DFT results

With PBE, we obtain for monoclinic Ga₃Al₅Sb₈ (space group Cm) a harmonic average of the effective mass of holes over crystal directions of 0.077 m_e. Calculations on monoclinic MoSeTe (space group Cm) with LDA yield a harmonic average of the effective mass of holes over crystal directions of 1.545 m_e. Calculations on an isolated sheet of hexagonal InTe (indium monotelluride) (space group P6₃/mmc) (thickness of 3 layers) with PBE+D3(BJ) yield a harmonic average of the effective mass of holes over crystal directions of 0.960 m_e. With r²SCAN, we obtain for Mg4ZnO5 (space group Immm) (remark: doubtful) a harmonic average of the effective mass of holes over crystal directions of 2.097 m_e. Calculations on a sheet of CrOCl (space group Pmmn) (1 layer) with vdW-DF-C09 yield a harmonic average of the effective mass of holes over crystal directions of 0.556 m_e and a highest spin moment of any atom of 2.846 Bohr magnetons. Calculations on monoclinic GeSn₃Si₂N₈ (space group Pm) with PBE (remark: doubtful) yield a harmonic average of the effective mass of holes over crystal directions of 1.946 m_e. Calculations on BaCdOSe (space group Pm) with r²SCAN yield a harmonic average of the effective mass of holes over crystal directions of 0.504 m_e. With LDA, we obtain for monoclinic WMoS₂Se₂ (space group Pm) a harmonic average of the effective mass of holes over crystal directions of 0.755 m_e.